First-principles data

## Ni2H (space group R-3m, no. 166)
DFT-r2SCAN results
remark: the magnetic order is undecided
magnetic moment: 0.1 μB per atom

## Y3CdN (space group Pm-3m)
r2SCAN+rVV10 results
V/N: 22 Å³/atom

## Nb2Pd3Se8 (space group Pbam, no. 55)
DFT-r2SCAN results
V/N: 23 Å³/atom

## AlRhO3 (space group R3m, no. 160)
GW (G0W0@r2SCAN) results
calculated band gap: 3.5 eV